First-principles data

According to DD-PBE0 on HSE06 geometries, Mg on Si's site next to Ti on Si's site in 4H-SiC [P63mc] (4H polytype, charge -1, spin 1/2, on the quasi-cubic site of Si and the quasi-cubic site of Si, about C1 symmetry, nucleus: Si with 4 C at 1.85 to 1.89 Å, 1.85 Å from the atom with the most spin, mean of 2 alike) (remark: the isotropic part lacks core polarization) has a ²⁹Si a_iso of 24.9 MHz and a silicon-29 dipolar hyperfine coupling constant (A∥ − A_iso)/2 of 0.40 MHz. According to hybrid DFT (HSE06), Fe on Y's site in cubic Y2O3 [Ia-3] (on the 8a site with 6 O neighbours at a mean 2.28 Å) (remark: less sure for a partly filled d or f shell; a charge may not be stable; the carriers may be the host's own; the host's gap may be too narrow; this method missed its lab check) has a trap level E_t − E_v (2−/−) of 5.53 eV and a trap depth E_c − E_t (2−/−) of 0.12 eV. At the optB86b-vdW on r²SCAN geometries level, dissolved Ir in VN (vanadium nitride) [P-6m2, no. 187] (rich limits set by the pure elements or spontaneous vacancies, ignoring other compounds) (remark: not checked against measurements; this route is in doubt) shows a Q_int (equilibrium, V-rich, from the most stable site) of 9.07 eV and a Q_int (equilibrium, N-rich, from the most stable site) of 11.81 eV. At the LAK on r²SCAN geometries level, ZnSe (F-43m) with N on 1.56% of the Se sites (3.4×10²⁰ cm⁻³) (periodic array of neutral dopants, at the undoped r2SCAN lattice, no spin-orbit coupling) (remark: not checked against measurements) shows an E_F depth below E_V (undoped host in the RBA, same hole density p) of 0.089 eV and a Fermi-level DOS of the undoped crystal in the rigid-band approximation (RBA) at the same hole density p of 5.8e+21 per eV per cm³. At the optB88-vdW//rev-vdW-DF2 level, the reaction CH2CHCH* → CH2CCH* + H* on Al/Rh-terminated RhAl(110) precovered with 5.9 Al(CH3) per nm² (1.01 nm² cell) (remark: the same calculation in rev-vdW-DF2 missed its lab check on clean surfaces' barriers; the layer rearranges into a higher form than its reference, and a lower one may exist; an adsorbed state may be short-lived; the barrier may be far too high, as the path may not begin at the reactant's lowest pose; only an estimate, as no saddle converged) shows a forward barrier E_a,fwd, referenced to the adsorbed reactant of 1.28 eV. At the DFT (r2SCAN) level, the Cu-O pair (Cu on Ni's site and O off-centre on a vacant Ni site) in NiAl intermetallic [Pm-3m, no. 221] (CsCl type structure, 108-site supercell, 2.06 Å apart, on lattice sites 2.86 Å apart, sharing 4 host neighbours, O beside 4 Al) shows a shortest O-Al interatomic distance of 1.98 angstrom and a distance of the oxygen atom from its nominal lattice position of 1.14 angstrom. At the RPBE//r²SCAN+rVV10 level, a neutral Te atom on Si's site in clean Si(001)-(2×1) under +1.5% biaxial strain (2.44 nm² cell) (remark: r2SCAN+rVV10 missed its lab check; may include the trapping of the dopant's carrier) shows a second-layer (first subsurface layer) segregation energy, referenced to the ninth layer, negative if favourable of -1.15 eV and a sixth-layer segregation energy, referenced to the ninth layer, negative if favourable of -0.35 eV. According to hybrid DFT (HSE06), a tantalum substitutional on zirconium paired with a lanthanum substitutional on zirconium in m-ZrO2 (charge +1, spin 1/2, about C1 symmetry, nucleus: Ta with 7 O at 1.90 to 2.33 Å, part of the defect, 2.12 Å from the atom with the most spin) (remark: transition-metal guests' couplings missed their lab check; a lower, rearranged state exists; the PAW potential made test molecules' isotropic parts too large; the isotropic part lacks core polarization; in a test radical the isotropic part was over 25% off the all-electron value) has an A(¹⁸¹Ta) principal component (smallest in magnitude) of -64.3 MHz, a ¹⁸¹Ta principal hyperfine constant of second-largest magnitude of -70.0 MHz and a largest-magnitude principal value of A(¹⁸¹Ta) of -75.4 MHz. At the ωB97M-V//ωB97X-D3(BJ) level, gaseous LaCp2(SH) (name: bis(cyclopentadienyl)(sulfanyl)lanthanum) shows a S 3p character of the orbital vacated on vertical ionization of 85 %, a La 5d character of the orbital vacated on vertical ionization of 7 %, a C 2p character of the orbital vacated on vertical ionization of 6 % and a root-mean-square radius of the orbital emptied on vertical ionisation of 1.7 angstrom. According to rev-vdW-DF2, atomic sulfur on Rh(100) (1.7 S atoms/nm², most stable site) has a vibrational wavenumber of S in the frozen host (lowest of its three modes) of 228 cm⁻¹, a wavenumber ν̃ of the second highest of three localised sulfur vibrations in a static lattice of 228 cm⁻¹ and a frozen-host frequency of the hardest of the three vibrational modes of the sulfur atom of 272 cm⁻¹. According to HSE06 on r²SCAN geometries, a Ga atom (bonded to 5 O; 3.95 Å from the defect) (the higher in coupling of 2 such) at an O vacancy holding one H (charge +1; as H on metal; the missing O was bonded to 1 In, 1 Ga and 1 Zn; nearest metals In at 1.7 Å, Zn at 2.1 Å, Ga at 2.4 Å, In at 3.2 Å and In at 3.4 Å) in amorphous In-Ga-Zn-O (In:Ga:Zn = 2:3:1) (remark: such values missed their lab check; a learned potential made the glass; includes a lasting rearrangement of the glass) has a C_Q (e²qQ/h) of ⁷¹Ga of 17.5 MHz. According to HSE06 on r²SCAN geometries, a Zn atom (neighbours O at 1.83, 1.86 and 1.97 Å; nearest metal Zn at 2.91 Å; 2.24 Å from the defect) at an O vacancy (charge +2; the missing O was bonded to 1 In and 3 Zn; nearest metals Zn at 2.2 Å, Zn at 2.4 Å, Zn at 2.4 Å, In at 2.6 Å and Zn at 3.1 Å) in amorphous ternary oxide containing indium and zinc in a mole ratio of 1 to 3 (remark: such values missed their lab check; a learned potential made the glass) has a ⁶⁷Zn quadrupolar coupling constant C_Q of 52.8 MHz and a quadrupole asymmetry parameter η of 0.69.